Computed values

[r2SCAN+rVV10] NaLiCa4Sb2O2 (001) (space group P-4m2): ionization energy = 2.1 eV
[r²SCAN] LiTl2CoF6 (space group Fm-3m), (111) surface: ionization energy = 5.9 eV
[r2SCAN+U] wolframite-type FeNbO4 (010): ionization energy = 7.2 eV
[r2SCAN+rVV10] BaHgGeSe4 (space group Ama2), (110) surface: ionization energy = 5.8 eV
[r²SCAN] In2O3 (001) (space group C2/m): ionization energy = 7.1 eV; vs experiment: In2O3 (Ia-3): ionisation energy 8.15 eV
[r2SCAN+rVV10] RbTlGa2Te3 (131) (space group C2/m): ionization energy = 4.3 eV
[r2SCAN+rVV10] CaPo (10-10) (space group P63/mmc): ionization energy = 5.1 eV
[r²SCAN] alpha-Hg2MoO4 (space group C2/c), (010) surface: ionization energy = 7.1 eV
[r2SCAN+rVV10] LiGeNbO5 (102) (space group Pnma): ionization energy = 6.9 eV
[r²SCAN] CsVN2 (010) (space group Cmce): ionization energy = 2.6 eV
[r2SCAN+rVV10] NaAg2TaSeS3 (space group Pmn21), (010) surface: ionization energy = 6.0 eV
[r²SCAN] LiAl2Ti2NbO10 (100) (space group Amm2): ionization energy = 6.9 eV
[r²SCAN] RhGeTe (space group Pbca), (001) surface: ionization energy = 5.3 eV
[r2SCAN+rVV10] CuAuAs2Te2 (110) (space group P21/c): ionization energy = 5.1 eV
[r2SCAN+rVV10] HfSnS3 (001) (space group Pnma): ionization energy = 5.7 eV
[r2SCAN+rVV10] anti-K2NiF4-type Ba4Bi2O (001): ionization energy = 3.1 eV
[r²SCAN] ScAlTeO6 (space group P42nm), (110) surface: ionization energy = 7.3 eV
[r²SCAN] Rb2LiAlF6 (111) (space group Fm-3m): ionization energy = 6.9 eV
[r²SCAN] KGdS2 (10-14) (space group R-3m): ionization energy = 5.0 eV
[r2SCAN+rVV10] CsScTe2 (10-14) (space group R-3m): ionization energy = 4.2 eV
[r²SCAN] LaSiP2F (110) (space group Pca21): ionization energy = 4.6 eV
[r²SCAN] LiBaYMg2Ag2Sb4 (101) (space group P21/m): ionization energy = 3.6 eV
[r²SCAN] CoAl(BO3)2 (01-18) (space group R32), spin-restricted: ionization energy = 7.0 eV
[r²SCAN] GeTe2 (112) (space group I41/acd): ionization energy = 5.3 eV